First-principles data

Pt (space group Fm-3m), B step (close-packed, with a triangular microfacet) on the (111) surface, unreconstructed, one layer high, from the vicinal (221) surface with terraces 8.0 Å wide, for the Pt atom with 7 neighbours within 3.32 Å; PBEsol; outward displacement from the bulk position normal to the vicinal surface -0.18 angstrom; mean signed deviation of bond lengths from their bulk values -2.5 %; occupied d-band center relative to the Fermi level -2.66 eV